DFT results

We ran r2SCAN on the (0 1 0) Ag7Cu3 surface (space group Amm2, no. 38) (6.0 Å thick layer) and found that its surface energy γ is 1.1 J/m^2.

When the (11-20) ordered Cd0.8Zn0.2Se surface (space group R3m, no. 160) (8.5 Å thick layer) is calculated with PET-OMat-S (machine-learned potential), the surface energy γ is 0.2 J/m^2.